Calculations on IrMn3Sc2 (space group C2/m) with DFT (r2SCAN) yield a gain of a non-collinear order over the lowest collinear one of 0.0 meV per magnetic atom, a gain of a non-collinear order with the crystal held of 0.0 meV per magnetic atom, a gain of a non-coplanar order over the lowest flat or collinear one of 0.0 meV per magnetic atom, a gain of the lowest order found, collinear or not, over the try's own of 0.0 meV per magnetic atom, a net moment per magnetic atom with spins free to turn of 0.78 μB and a magnetisation with spins free to turn of 0.28 T. With hybrid DFT (HSE06), we obtain for Hf2N2S (space group Immm) a computed band gap of 3.20 eV. With r²SCAN+U, we obtain for the Mo2La5O12(01-2) surface (space group C2) an adsorption energy of H on an anion of -0.66 eV. With DD-RSH-CAM with spin-orbit coupling, we obtain for Sb2Si3O9 (space group P63/m) a computed excess of the least direct gap over the band gap by DD-RSH-CAM of 0.28 eV.